Computed values

Ra2BaIrO6 in I4/m
functional: hybrid DFT (HSE06)
calculated band gap: 1.9 eV

AuGe in P6_3/mmc, no. 194, nonmagnetic calculation
functional: DFT (r2SCAN)
calculated band gap: 0.0 eV

Ba3MgMn6Cu2As6Te2 in Imm2
functional: hybrid DFT (HSE06)
calculated band gap: 0.2 eV

Ta2MoN5 in C2, no. 5
functional: DFT (r2SCAN)
calculated band gap: 0.4 eV

Li3Y2InF12 in I4_1/a, no. 88
functional: hybrid DFT (HSE06)
calculated band gap: 8.2 eV

NaBaPoBr in P4/nmm, no. 129
functional: hybrid DFT (HSE06)
calculated band gap: 2.5 eV

Cr2Mo2Te5 in P-1
functional: r²SCAN+rVV10
calculated band gap: 0.0 eV

SiB2O5 in P2_12_12_1, no. 19
functional: hybrid DFT (HSE06)
calculated band gap: 8.3 eV

MnNi2 in I4/mmm
functional: DFT (r2SCAN)
calculated band gap: 0.0 eV

GaV4O10 in C2/m, no. 12
functional: DFT (r2SCAN)
calculated band gap: 0.0 eV

GeW2O7 in P2_1/c, no. 14
functional: r²SCAN+U+rVV10
calculated band gap: 1.2 eV

Mg3Al3N5 in R3m
functional: GW (G₀W₀@r²SCAN)
calculated band gap: 3.4 eV

Ni4AgZn4Al in P4/m, no. 83
functional: r²SCAN+rVV10
calculated band gap: 0.0 eV

BaLa2Ga2As4 in Pc
functional: DFT (r2SCAN)
calculated band gap: 0.5 eV

LiMnP in R-3m, no. 166
functional: r²SCANh
calculated band gap: 1.9 eV

CoGa2O5 in P-1, no. 2
functional: r²SCAN+U
calculated band gap: 1.7 eV

Ti6N5 in C2/m
functional: DFT (r2SCAN)
calculated band gap: 0.0 eV

Cu5InTe4 in Cm, no. 8
functional: r²SCAN+rVV10
calculated band gap: 0.0 eV

Ti3Mn4Al in Im-3m, no. 229
functional: DFT (PBEsol)
calculated band gap: 0.0 eV

AgCuSF6 in P-1, no. 2
functional: r²SCAN+rVV10
calculated band gap: 0.3 eV

BaTiAs2 in Cccm, no. 66
functional: DFT (r2SCAN)
calculated band gap: 0.0 eV

TaCN3 in Cmc2_1, no. 36
functional: r²SCAN+rVV10
calculated band gap: 0.8 eV

FeTiB2O6 in P1
functional: r²SCAN+U
calculated band gap: 2.0 eV

Rb3Li(O2)4 in I4/mmm, no. 139
functional: hybrid DFT (HSE06)
calculated band gap: 0.3 eV